Simulation summary

compound; symmetry; method; lowest optical-branch frequency at the BZ center (negative for an imaginary mode) [cm^-1]
orthorhombic Ni3Cu3Ga2; #47; GGA-PBEsol; 137.9